crystal; symmetry; case; theory; remark; lowest stable charge [e]
monoclinic HfO2; P21/c; Lu on Hf's site next to Sr on Hf's site; HSE; shallow levels aren't counted; -3